Within rVV10, Sc2H2ClBr3 (space group P3m1) is found to have a directional harmonic mean hole mass ⟨1/m_h*⟩⁻¹ of 1.753 mₑ, a shear modulus (VRH average) of 18.91 GPa, an isotropic Young's modulus in the Voigt–Reuss–Hill (VRH) scheme of 48.18 GPa, a stiffness matrix element C11 of 112.7 GPa and a stiffness matrix element C12 of 33.88 GPa. Within BEEF-vdW, SrCaSb (space group I4/mmm) (remark: doubtful: the gap is so narrow that the bands may be inverted) is found to have a directional harmonic mean hole mass ⟨1/m_h*⟩⁻¹ of 1.381 mₑ. Within PBEsol+D3, Be2SnGeP4 (space group I-4) is found to have a directional harmonic mean hole mass ⟨1/m_h*⟩⁻¹ of 0.237 mₑ. SrZrV2O8 (space group P-3m1) was studied in DFT (r2SCAN) (remark: doubtful: two programs disagree under PBEsol), where its directional harmonic mean hole mass ⟨1/m_h*⟩⁻¹ equals 2.021 mₑ. Within DFT (PBEsol), LaGa6AlN8 (space group P-42m) is found to have a directional harmonic mean hole mass ⟨1/m_h*⟩⁻¹ of 1.274 mₑ, a shear modulus (VRH average) of 61.25 GPa, an isotropic Young's modulus in the Voigt–Reuss–Hill (VRH) scheme of 163.7 GPa, a stiffness matrix element C11 of 234.2 GPa and a stiffness matrix element C12 of 132.7 GPa. InAl5GaP4Sb3 (space group Cm) was studied in vdW-DF-C09, where its directional harmonic mean hole mass ⟨1/m_h*⟩⁻¹ equals 0.325 mₑ. Ga2AlNP2 (space group Imm2) was studied in N12, where its directional harmonic mean hole mass ⟨1/m_h*⟩⁻¹ equals 0.278 mₑ, its shear modulus (VRH average) equals 62.00 GPa, its isotropic Young's modulus in the Voigt–Reuss–Hill (VRH) scheme equals 156.8 GPa, its Voigt-Reuss-Hill Poisson ratio ν_VRH equals 0.265 and its Vickers hardness predicted by an empirical model equals 9.363 GPa. Within r2SCAN+D3(BJ)-ATM, Mg4BrClI6 (space group Cm) is found to have a directional harmonic mean hole mass ⟨1/m_h*⟩⁻¹ of 0.693 mₑ, a largest normal-mode wavenumber at the simulation cell's Brillouin-zone center of 278.3 cm-1 and a formation energy referenced to the Pm phases of Mg2BrI3 and Mg2ClI3 of 0.004 meV atom⁻¹.